Calculated properties

Within transition-state theory on HSE06-D3(BJ)//r²SCAN+rVV10 with a ωB97M-V cluster correction, the etch step (*O)SiF3 + HF(g) → *OH + SiF4(g) (HF breaking the last Si-O back bond; once the site has reacted with 2 HF) on a-SiO₂ with 4.1 F atoms/nm² (at the silicon atom originally bound to fluorine at 1.56, 1.57 and 1.57 Å and to oxygen at 1.60 Å, with the 1.60 Å bond being cleaved, 1.45 nm² slab model) (remark: r2SCAN+rVV10 missed its lab check on barriers; one patch of a glass that a learned potential made; one site of one small amorphous model; the surface is metastable, as it has a lower form) is found to have a log10 of the elementary-step rate per free surface site in s⁻¹ from the gas at p = 1 Torr and T = 25 °C of -11.3, a log10 of the elementary-step rate per free surface site in s⁻¹ from the gas at p = 1 Torr and T = 250 °C of -5.6, a log10 of the elementary-step rate per free surface site in s⁻¹ from the gas at p = 1 Torr and T = 600 °C of -2.5, a log10 of the forward rate constant (s⁻¹) at 25 °C, starting from the adsorbed reactant of -6.8, a log10 of the forward rate constant (s⁻¹) at 250 °C, starting from the adsorbed reactant of 1.0 and a log10 of the forward rate constant (s⁻¹) at 600 °C, starting from the adsorbed reactant of 5.1.